[r2SCAN] CrPd2Zn (Fmmm, orthorhombic): magnetic moment = 0.00 μB/atom
[TM] ZnMnSn (P4/nmm, tetragonal) (remark: not the ground state): magnetic moment = 1.04 μB/atom
[sX-LDA] NaMoCl6 (R-3), +3% uniaxial strain along [0001], other dimensions held: magnetic moment = 0.12 μB/atom
[HSE03] MnRhSb (F-43m): magnetic moment = 1.32 μB/atom [experiment: saturation moment per atom 1.21 μB (C1_b half-Heusler)]